First-principles data

## amorphous In-Ga-Zn-O (In:Ga:Zn = 5:1:6), Zn atom (bonded to 4 O; 3.78 Å from the defect) at an O vacancy (charge +2; the missing O was bonded to 1 In and 3 Zn; nearest metals Zn at 1.8 Å, Zn at 2.4 Å, Zn at 2.5 Å, Zn at 2.9 Å and In at 3.2 Å)
r²SCAN results
remark: such values missed their lab check; a learned potential made the glass
C_Q(⁶⁷Zn): 23.7 MHz
quadrupolar asymmetry parameter η<sub>Q</sub>: 0.83

## Ag adatom at a close-packed W(110) step
RPBE results
remark: the same calculation in r2SCAN+rVV10 missed its lab check on metal adatoms
adatom adsorption energy at the lower step edge, referenced to the isolated atom (negative if bound): -2.548 eV

## amorphous InGaZnO<sub>4</sub> generated with a cooling rate of 3 K/ps, metal with a share of the trapped electrons at an O vacancy (charge 0)
LAK ΔSCF on r2SCAN geometries results
remark: not checked against measurements; a learned potential made the glass; some sites may ionize in a larger cell; some sites include a lasting rearrangement of the glass
In 3d binding energy minus its mean value in the defect-free film (averaged over 18 In sites): -0.35 eV
In 3d CLS (min. of 18 In sites, site BE minus average In BE in the defect-free film): -0.82 eV
In 3d binding energy minus its mean over In atoms in the defect-free film, highest of 18 sites where the atom in question is In: 0.06 eV
1-standard-deviation spread of the In 3d XPS chemical shift over the 18 sites at which that atom is indium: 0.30 eV
mean In 3d core-level binding-energy shift over the 8 sites bonded to 4 O (relative to the In mean in the defect-free film): -0.30 eV
mean In 3d core-level binding-energy shift over the 8 sites bonded to 5 O (relative to the In mean in the defect-free film): -0.45 eV

## 4H-SiC, defect pair of a Si-site vacancy and a substitutional F impurity at the C site, 4H polytype, charge +1, spin 1, on the hexagonal site of Si and the quasi-cubic site of C, about Cs symmetry, nucleus: Si with 4 C at 1.83 to 1.91 Å, 1.83 Å from the atom with the most spin, mean of 2 alike, the lower in isotropic coupling's size of 2 such
PBEsol on HSE06 geometries results
spin density integrated over the atom's Voronoi cell: 0.011 electrons

## amorphous In-Zn oxide (In:Zn = 1:5), O atom (bonded to 1 In and 3 Zn; 3.49 Å from the defect) at an O vacancy holding one H (charge +1; as H on metal; the missing O was bonded to 1 In and 4 Zn; nearest metals Zn at 1.8 Å, Zn at 2.2 Å, In at 2.2 Å, Zn at 2.6 Å and Zn at 2.7 Å)
r²SCAN results
remark: not checked against measurements; a learned potential made the glass; without the cell's charged background, about 0.2 eV higher per unit of positive charge; with the core hole its sign may differ
initial-state O 1s binding energy relative to the average for oxygen in the defect-free film: 0.03 eV
O 1s BE shift (initial state only, same atom, defective minus pristine): 0.04 eV

## gas-phase protolysis Si(CH3)3(N(CH3)2) + HI → SiI(CH3)2(N(CH3)2) + CH4
PBE0-D3(BJ)//ωB97X-D3(BJ) results
molar reaction enthalpy Δ<sub>r</sub>H at T = 298 K: -112.5 kJ/mol

## β-Si<sub>3</sub>N<sub>4</sub>, defect pair of a substitutional C impurity at the Si site and a substitutional C impurity at the Si site, charge -4, C1 but nearly Cs symmetry, local vibrational mode: the 2nd highest of 5 found about its light atoms
HSE06 at r2SCAN's lattice results
remark: the structure may be metastable in r2SCAN; further local modes may be missing
harm. freq.: 1479 cm⁻¹

## isolated Br⁰–Zr⁰ atom pair, lowest electronic state identified
scalar-relativistic r2SCAN results
energy gap between the two lowest electronic configurations found at 2.2 Å: 0.02 eV

## rutile TiO<sub>2</sub>, titanium–oxygen divacancy, charge -1, spin 1/2, about C1 symmetry, nucleus: O with 3 Ti at 1.89 to 2.07 Å, 2.84 Å from the atom with the most spin
r2SCAN on HSE06 geometries results
remark: this charge is never the stable one; in a test radical the isotropic part was over 25% off the all-electron value
isotropic hyperfine parameter a for ¹⁷O: -4.59 MHz
¹⁷O anisotropic HFCC A<sub>aniso</sub> (A∥ = A<sub>iso</sub> + 2A_aniso): -4.36 MHz

## non-crystalline SiCN hydrogenated to 39 at.% H (cell formula Si<sub>36</sub>N<sub>22</sub>C<sub>28</sub>H<sub>54</sub>), reaction Si-CH3 + NH3 → Si-NH2 + CH4 of one molecule with one Si-CH3 bond, a single typical 1.87 Å bond between the attacked Si (bound to 1 N, 3 C) and the leaving C (bound to 3 H, 1 Si, angles to the bond 105°, 113°, 116°)
transition-state theory on r2SCAN+rVV10 results
remark: not checked against measurements; the glass is a bond-switching model; no tunnelling or back reaction
lg A at 25 °C (prefactor A in s⁻¹, incl. ZPVE contribution): 15.5
log10 of the rate constant in s⁻¹ from the pre-reaction complex at 400 °C: 8.1
log10(r/s⁻¹) for the per-bond rate r at 400 °C and an equilibrium gas pressure of 1 bar: -11.7
lg A at 400 °C (prefactor A in s⁻¹, incl. ZPVE contribution): 14.5
log10 of the rate constant in s⁻¹ from the pre-reaction complex at 900 °C: 10.6
log10(r/s⁻¹) for the per-bond rate r at 900 °C and an equilibrium gas pressure of 1 bar: -4.5

## Ag(110) substrate with a pseudomorphic Ni coating
RPBE results
remark: the same calculation in r2SCAN+rVV10 missed its lab check on wetting
formation energy per atom of monolayer 1 relative to the unstrained bulk metal (negative = wetting): 1.19 eV
γ(1 ML/substrate) − γ(bare substrate), with μ<sub>metal</sub> = E<sub>bulk</sub>: 1.51 J/m2
binding energy per atom of the first monolayer relative to free atoms (positive = bound): 2.95 eV
E<sub>buried</sub> − E<sub>overlayer</sub> per film atom, for the first monolayer under the top substrate layer: -0.20 eV

## isolated Li⁰–Re⁰ atom pair, lowest state identified, atoms colliding head-on, vs. initial relative kinetic energy
scalar-relativistic Hartree-Fock results
remark: not checked against measurements
minimum internuclear distance at a collision energy of 300 eV: 0.537 Å
minimum internuclear distance at a collision energy of 1000 eV: 0.3507 Å
minimum internuclear distance at a collision energy of 3000 eV: 0.2198 Å

## methyl-terminated amorphous SiO<sub>2</sub> with residual OH (2.8 Si-CH<sub>3</sub> and 1.4 OH per nm²), a model of SiOCH, reaction O-H* + Ru(cymene)(chd) → O-Ru(cymene)(chd·H)* (Ru(cymene)(chd) = (1,3-cyclohexadiene)(p-cymene)ruthenium) at a full inhibitor layer of (dimethylamino)trimethylsilane (bound by SiMe3(NMe2) + H* → SiC3H9* + C2H7N; 0.7 per nm²), 1.45 nm² of surface per supercell
ωB97M-V//r2SCAN+rVV10 results
remark: not checked against measurements; one patch of a glass that a learned potential made; the slab may have a lower form
energy change of reaction from isolated reactants to adsorbed products: -0.61 eV

## the reaction RhF6(g) + 7 AlI3(g) → RhAl(s) + 6 AlFI2(g) + 9/2 I2(g)
optB88-vdW//rev-vdW-DF2 results
remark: this method missed its lab check, putting depositions too far uphill
electronic energy of reaction: -8.48 eV
reaction free energy at 200 °C with each gas at 1 bar: -10.28 eV
reaction free energy at 300 °C with each gas at 1 bar: -10.64 eV
reaction free energy at 400 °C with each gas at 1 bar: -10.99 eV

## gaseous GeOI2⁻, doublet, anion of: diiodooxogermanium
ωB97X-D3(BJ) results
d(Ge–O): 1.664 Å
distance from central Ge to ligand I: 2.644 Å
θ(I–Ge–I): 103 deg
I–Ge–O interatomic angle: 114 deg

## dissociative electron ionisation of isolated Rh(OAc) (products: Rh⁺, OAc, 2 e⁻)
B2GP-PLYP-D3(BJ)//ωB97X-D3(BJ) results
remark: not checked against measurements; an atom's spin-orbit lowering may be too small
0 K thermochemical threshold energy: 10.94 eV